Within PBEsol ΔSCF on r2SCAN+rVV10 geometries, an F atom (in F5Mo; bonded to Mo, and to Hf of the surface; one of 2 alike) of the adsorbed product of the step MoF6 → MoF5* + F* on bare, unpassivated (-111) surface of the monoclinic polymorph of HfO2 (coverage 0.76 per nm²) (remark: not checked against measurements; the product may have lower forms) is found to have a chemical shift ΔEb of the fluorine 1s binding energy relative to fluorine bonded to molybdenum in MoF6 vapour of -2.89 eV.